Calculated properties

AM05 predicts that monoclinic Cd3 Hg2 Se6 Zn1 (Pm, no. 6) has a calculated gap between the highest occupied and lowest unoccupied levels of 0.152 eV.
r2SCAN gives neutral antisite tantalum on the niobium sublattice (next to 4 Mo and 4 Nb) in orthorhombic Mo3 Nb2 Ta1 (Pmma, no. 51) (24-site supercell) a mean radial shift ⟨Δr⟩ of the defect's first neighbours (negative if inward) of 0.003 Å and a largest displacement magnitude among host-lattice atoms of 0.010 Å.
MACE-MPA-0 (machine-learned potential) predicts that the (100) surface of IrPdGe (P4/nmm) (5.8 Å film) has a specific surface energy of 1.51 J/m².
r2SCAN+D3(BJ)-ATM gives a neutral tin vacancy defect (site 3 of 3) in monoclinic Hf1 O8 Sn3 (Cm, no. 8) (36-site supercell) a net spin magnetic moment per cell of 4 Bohr magnetons and a highest spin magnetic moment among all atomic sites of 0.842 Bohr magnetons.
PBE0 gives trigonal Hf3 S2 Se8 Ti2 (P3m1, no. 156) a calculated width of the largest electronic gap close to E_F of 1.291 eV and a calculated gap between the highest occupied and lowest unoccupied levels of 1.291 eV.
PBEsol0 gives a neutral fluorine vacancy defect (4-fold site) in tetragonal B1 F5 Li2 (I41/amd, no. 141) (32-site supercell) a calculated width of the largest electronic gap close to E_F of 7.614 eV, a calculated gap between the highest occupied and lowest unoccupied levels of 2.254 eV, a net spin magnetic moment per cell of 1 Bohr magnetons and a highest spin magnetic moment among all atomic sites of 0.020 Bohr magnetons.
PBEsol predicts that the rhombohedral Au4 In1 Mg1 Sc2(11-20) surface (R-3m, no. 166) (film thickness 4.7 Å) has a work function of 4.20 eV.
r2SCAN+rVV10 predicts that the tetragonal Ag2 Al1 B1 O4(100) surface (I-4, no. 82) (film thickness 9.6 Å) has a specific surface energy of 1.75 J/m².
SevenNet-0 (machine-learned potential) gives the orthorhombic Cd1 S3 Zn2(110) surface (Cmc21, no. 36) (film thickness 11.7 Å) a specific surface energy of 0.39 J/m².
SevenNet-0 (machine-learned potential) gives carbon-site oxygen in trigonal C1 Nb2 (P-3m1, no. 164) (1 of 9 replaced) a substitution energy E_sub of -1.30 eV.
PBEsol predicts that the orthorhombic Ag2 Al1 Sc2(110) surface (Cmmm, no. 65) (film thickness 12.6 Å) has a work function of 3.33 eV.
HISS predicts that a substitutional beryllium dopant in body-centered cubic Au (1 of 32 replaced) has a D(E) averaged from about 0.4 eV below to about 0.4 eV above E_F of 0.231 states/eV per atom.